Simulation summary

The (10-10) surface of RhCu5 (R32) (3.8 Å film) was studied in r2SCAN meta-GGA, where its mean distance to the nearest neighbour equals 2.432 Å, its distance between the film's outermost nuclei equals 2.472 Å and its shortest distance between two atoms equals 2.362 Å. Within r2SCAN meta-GGA, the (110) facet of SrLaAgIn (F-43m) (t_film = 8.2 Å) is found to have a mean distance to the nearest neighbour of 3.267 Å, a distance between the film's outermost nuclei of 6.012 Å and a shortest distance between two atoms of 3.102 Å. The (010) facet of MgTiAu4 (Cmmm) (t_film = 4.3 Å) was studied in r2SCAN meta-GGA, where its mean distance to the nearest neighbour equals 2.822 Å, its distance between the film's outermost nuclei equals 2.905 Å and its shortest distance between two atoms equals 2.822 Å. The (110) surface of Y2CuTe (Cmcm) (7.9 Å film) was studied in r2SCAN meta-GGA, where its mean distance to the nearest neighbour equals 2.906 Å, its distance between the film's outermost nuclei equals 7.178 Å and its shortest distance between two atoms equals 2.779 Å. The (110) facet of Rb2LaOsO6 (Fm-3m) (t_film = 9.0 Å) was studied in r2SCAN meta-GGA, where its mean distance to the nearest neighbour equals 2.110 Å, its distance between the film's outermost nuclei equals 8.479 Å and its shortest distance between two atoms equals 1.764 Å. The (110) facet of YSc4Hf (Amm2) (t_film = 8.3 Å) was studied in DFT (PBEsol), where its mean distance to the nearest neighbour equals 3.042 Å, its distance between the film's outermost nuclei equals 6.931 Å and its shortest distance between two atoms equals 2.899 Å. The (100) facet of RbKSc2As2O (I4mm) (t_film = 6.5 Å) was studied in r2SCAN meta-GGA, where its mean distance to the nearest neighbour equals 2.624 Å, its distance between the film's outermost nuclei equals 5.007 Å and its shortest distance between two atoms equals 2.099 Å. Within r2SCAN meta-GGA, the (110) surface of IrRh4Al5 (P4/mmm) (8.4 Å film) is found to have a mean distance to the nearest neighbour of 2.531 Å, a distance between the film's outermost nuclei of 6.535 Å and a shortest distance between two atoms of 2.486 Å. Within HSE06 hybrid DFT, the (11-20) facet of CdInSbSe (R3m) (t_film = 6.7 Å) is found to have a mean distance to the nearest neighbour of 2.677 Å, a distance between the film's outermost nuclei of 5.234 Å and a shortest distance between two atoms of 2.589 Å. Within r2SCAN meta-GGA, the (010) facet of Sc5SeS5 (P-1) (t_film = 10.9 Å) is found to have a mean distance to the nearest neighbour of 2.511 Å, a distance between the film's outermost nuclei of 9.563 Å and a shortest distance between two atoms of 2.420 Å. Within r2SCAN meta-GGA, the (10-10) surface of PtAu (P63/mmc) (7.3 Å film) is found to have a mean distance to the nearest neighbour of 2.748 Å, a distance between the film's outermost nuclei of 5.181 Å and a shortest distance between two atoms of 2.716 Å. The (100) facet of Sc2Te (C2/m) (t_film = 7.5 Å) was studied in DFT (PBEsol), where its mean distance to the nearest neighbour equals 2.918 Å, its distance between the film's outermost nuclei equals 5.260 Å and its shortest distance between two atoms equals 2.878 Å. Within HSE06 hybrid DFT, the (11-20) surface of ZnHfN2 (P3m1) (9.7 Å film) is found to have a mean distance to the nearest neighbour of 1.970 Å, a distance between the film's outermost nuclei of 8.470 Å and a shortest distance between two atoms of 1.849 Å. A nanosheet of o-silicon diphosphide (Pnma) (number of layers: 2) was studied in r2SCAN+D3(BJ), where its mean distance to the nearest neighbour equals 2.244 Å, its height between the outermost atoms equals 12.62 Å and its mean spacing of the layers equals 7.047 Å. The (100) facet of HfRhPtIn (I-4m2) (t_film = 8.4 Å) was studied in r2SCAN meta-GGA, where its mean distance to the nearest neighbour equals 2.736 Å, its distance between the film's outermost nuclei equals 7.032 Å and its shortest distance between two atoms equals 2.616 Å. Within r2SCAN meta-GGA, the (010) surface of Au2Sn2Sb (Cmc21) (18.8 Å film) is found to have a mean distance to the nearest neighbour of 2.744 Å, a distance between the film's outermost nuclei of 17.93 Å and a shortest distance between two atoms of 2.684 Å. Within HSE06 hybrid DFT, the (11-20) surface of MgZn3SSe3 (P3m1) (7.9 Å film) is found to have a mean distance to the nearest neighbour of 2.386 Å, a distance between the film's outermost nuclei of 6.700 Å and a shortest distance between two atoms of 2.255 Å. Within HSE06 hybrid DFT, the (10-10) surface of CaLa2ZrO6 (R-3) (5.2 Å film) is found to have a mean distance to the nearest neighbour of 2.144 Å, a distance between the film's outermost nuclei of 4.830 Å and a shortest distance between two atoms of 1.926 Å. The (100) facet of AgCuIn2Te4 (I-42m) (t_film = 15.8 Å) was studied in HSE06 hybrid DFT, where its mean distance to the nearest neighbour equals 2.661 Å, its distance between the film's outermost nuclei equals 16.53 Å and its shortest distance between two atoms equals 2.562 Å. The (11-20) facet of RuCoPbO6 (P312) (t_film = 7.6 Å) was studied in r2SCAN meta-GGA (remark: doubtful), where its mean distance to the nearest neighbour equals 1.846 Å, its distance between the film's outermost nuclei equals 7.753 Å and its shortest distance between two atoms equals 1.646 Å. The (11-20) facet of RbFeO6I (P312) (t_film = 7.5 Å) was studied in r2SCAN meta-GGA, where its mean distance to the nearest neighbour equals 1.922 Å, its distance between the film's outermost nuclei equals 8.035 Å and its shortest distance between two atoms equals 1.608 Å. The (110) facet of MnAgZn (P4/nmm) (t_film = 5.9 Å) was studied in r2SCAN meta-GGA, where its mean distance to the nearest neighbour equals 2.484 Å, its distance between the film's outermost nuclei equals 4.173 Å and its shortest distance between two atoms equals 2.124 Å. The (010) surface of Cs2AgCl7 (I4/mmm) (7.6 Å film) was studied in HSE06 hybrid DFT, where its mean distance to the nearest neighbour equals 2.559 Å, its distance between the film's outermost nuclei equals 7.112 Å and its shortest distance between two atoms equals 2.269 Å. Within r2SCAN meta-GGA, the (101) facet of Ta4W5 (I4/mmm) (t_film = 6.1 Å) is found to have a mean distance to the nearest neighbour of 2.609 Å, a distance between the film's outermost nuclei of 4.828 Å and a shortest distance between two atoms of 2.599 Å.